DFT results

Formula	Symmetry	Functional	V/N [A^3/atom]
Sb3AsSeS2	Cm	optB88-vdW	29.7